Computed values

Within rev-vdW-DF2, Al(CH3)3 adsorbed on Al-terminated γ-TiAl(110) precovered with 17.5 F per nm² (1.37 nm² cell) (remark: the surface itself rearranges; an adsorbed state may be short-lived; the layer has a lower arrangement that the search missed; the search may have missed a lower arrangement of the layer; may include a further rebuilding of the surface) is found to have a maximum Al-C bond length within the adsorbate of 2.00 angstrom.